First-principles data

AsRu3 in Pm-3n by PBEsol+SOC => density of states within about 0.2 eV of the Fermi level 1.656 states/eV per atom
AgF6Rb2Tl in C2/m, uniaxial strain ∥ [100]: +1% by PET-OMAD-S (machine-learned potential) => volume 18.0 Å³/atom
PdRuSi2 in P4mm by LDA => volume 13.2 Å³/atom
Fe2Pd3Pt2Ni in Amm2, -1.5% uniaxial strain along [010] by PBEsol (remark: doubtful) => energy relative to the unstrained cell 2.690 meV/atom
C4Ti3V3 in P3m1 by r2SCAN => lattice constant a 3.008 Å, lattice constant c 14.51 Å, density 5.031 g/cm³, mean distance to the nearest neighbour 2.048 Å
CoCu in Pmma, at a pressure of 20 GPa by HSE06 => theoretical band gap 0.00 eV
FeCoSe3 in Cmc21 by SevenNet-l3i5 (machine-learned potential) => bulk modulus 122 GPa
FePtPdMn in I-4m2 by SevenNet-l3i5 (machine-learned potential) (remark: not the ground state; without LO-TO splitting) => highest zone-center phonon 233 cm-1
Al3NiPt2 in Ibam by LAK => volume 16.8 Å³/atom
LiO4RbW in P31c by vdW-DF-cx => formation energy -2.40 eV/atom
MgZn2 in C2/c, +1.5% (001) biaxial strain by PBEsol => density of states within about 0.2 eV of the Fermi level 0.261 states/eV per atom, energy relative to the unstrained cell 1.588 meV/atom
S3Se3Sn2Ti in R3 by PBEsol+DMFT => largest lasting moment of a d shell in the paramagnet 0.000 μB, largest instantaneous moment of a d shell 1.424 μB
C8H18N4O6 in P21/c, at a pressure of 1 GPa by HSE06+D3(BJ) => theoretical smallest direct gap 5.181 eV
Au3Cr in Pm-3m by r2SCAN => elastic constant C12 126.9 GPa, elastic constant C44 32.34 GPa, largest spin moment on one atom 4.074 μB, orbital moment of the most magnetic element -0.025 μB, Poisson's ratio (Hill average) 0.415, longitudinal speed of sound in a polycrystal 3.312 km/s
Cd2GeP4Pb in I-4 by SevenNet-0 (machine-learned potential) (remark: without LO-TO splitting) => highest zone-center phonon 294 cm-1
Mg2SiO4 in P-3m1 by rMS-RPBEl => hole mass (harmonic mean over directions) 3.411 m_e
Ge2HfN8Si3 in Cc by PBEsol => theoretical smallest direct gap 2.961 eV
Mn5FeCo4 in P4/mmm by MEAM (force field) => shear modulus (Hill average) 37.58 GPa, Young's modulus (Hill average) 105.1 GPa, elastic constant C11 180.6 GPa, elastic constant C12 173.6 GPa, elastic constant C13 160.1 GPa, elastic constant C33 204.1 GPa
ordered SrMg0.5Cd1.5SbBi in Cm by MACE-MPA-0 (machine-learned potential) => volume 32.1 Å³/atom
B4La2Ni4Rh in Fmmm by MACE-MPA-0 (machine-learned potential) (remark: doubtful: it relaxed to a cell whose proportions differ from the given one's by over 8%) => formation energy -0.47 eV/atom
Ba2F6Fe in I4/mmm by PBEsol => density of states within about 0.2 eV of the Fermi level 0.507 states/eV per atom, spin polarisation near the Fermi level -100 %, largest spin moment on one atom 3.626 μB [measured: ordered moment 3.46 μB (for Fe, 4.2 K)]
C3H6N8 in P-1, at a pressure of 0.5 GPa by rVV10 (remark: doubtful) => electron effective mass 4.11 m_e
HfMnAuRh in F-43m by r2SCAN => magnetic moment 1.17 μB/atom
Na2Sb2Th in P-3m1 by r²SCAN+SOC => formation energy -0.82 eV/atom
C3HfSiTa2 in R3m by RPA@r²SCAN => formation energy -0.45 eV/atom
RuCu6Pd2 in Immm by PBEsol (remark: doubtful) => density of states within about 0.2 eV of the Fermi level 0.560 states/eV per atom
CrFe3Ta4 in I4/mmm by GAM => density of states within about 0.4 eV of the Fermi level 0.839 states/eV per atom, spin polarisation near the Fermi level 30.25 %, largest spin moment on one atom 1.487 μB
C7H4F2Se in P21/m by r²SCAN+D3(BJ) => theoretical band gap 1.38 eV
AlHS2 in Pmn21 by rev-vdW-DF2 => median energy of the optical transitions 6.646 eV
Al7InP8 in P-3m1 by GFN1-xTB (tight binding) => volume 18.0 Å³/atom
C2Cr3HfN2 in C2/m by PET-OMat-S (machine-learned potential) => formation energy -0.37 eV/atom
C3H9ClPb in P21/m, at a pressure of 4 GPa by PET-OMAD-S+D3(BJ) (machine-learned potential) => volume 8.7 Å³/atom